DFT results

AlBaHSn, thin film exposing the (11-20) face, film thickness ~11 Å, plane indexed on the ordered lattice, Cl replacing the outermost H atoms by HSE06 → electron affinity 3.51 eV